[r²SCAN] Cr3 Ga1 Rh4 (I4/mmm): largest spin moment within a sphere = 2.92 μB
[r²SCAN] Ge1 Li1 O4 Rh1 (Imma): elastic constant (C11) = 290 GPa, elastic constant (C12) = 74.4 GPa, elastic constant (C13) = 96.0 GPa, elastic constant (C22) = 226 GPa, elastic constant (C23) = 118 GPa, elastic constant (C33) = 238 GPa
[r²SCAN] La2PdCu6Al3 (P2/m): quadrupole coupling size (Pd) = 134 MHz, highest NQR line (Pd) = 36.8 MHz
[r²SCAN] Co1 Er2 Si2 (C2/m) (remark: metallic, and in good metals electrons carry most of the heat): bulk over shear modulus = 1.43, longitudinal sound speed = 5.03 km/s, transverse sound speed = 3.03 km/s, mean sound speed = 3.35 km/s, Debye temperature = 379 K, minimum lattice thermal conductivity = 0.89 W/(m K)
[r²SCAN] Sc3Mg (P4/mmm): electrons per atom (filled shells, Sc 3d) = 1.9, band centre from the Fermi level (filled shells, Sc 3d) = -0.86 eV
[r²SCAN] Cu6 Ga1 Sn1 (Pmm2): mean Bader charge (Cu) = -0.08 e, mean Bader charge (Ga) = 0.21 e, mean Bader charge (Sn) = 0.26 e
[r²SCAN] calcium dodecaboride (CaB12) (Fm-3m): formation energy = -0.1 eV per atom
[r²SCAN] Cu5 Ni1 (Amm2): resistivity times mean free path along worst axis = 8.55 ×10⁻¹⁶ Ω m²
[r²SCAN] Ba5 Ga2 Ge1 (I4/mcm): mean Bader charge (Ba) = 1.01 e, mean Bader charge (Ga) = -1.40 e, mean Bader charge (Ge) = -2.21 e
[r2SCAN+U] LiNbO3-type LiUO3: largest spin moment within a sphere = 0.93 μB, mean spin splitting in the top 1 eV of filled states = 0.000 eV, mean spin splitting in the bottom 1 eV of empty states = 0.019 eV, best other order less best altermagnet = 2.6 meV per magnetic atom
[r²SCAN] Rh1 Y2 (C2/m): magnetic moment = 0.1 μB per atom
[r²SCAN] Ag2 Al1 Sc8 (C2/m): magnetic moment = 0.0 μB per atom